We ran PBEsol on CoAgCuAl [I-4m2, tetragonal] (under biaxial strain of +2% in the (001) plane) and found that its net magnetic moment is 0.00 μB per atom.